DFT results

Calculations on Al$_3$Pb in Pm-3m, #221 with rSCAN (remark: doubtful: the cell and its end members may not have kept one structure) yield a ΔE$_{mix}$ vs. Fm-3m Pb and Fm-3m Al of 376.8 meV per atom.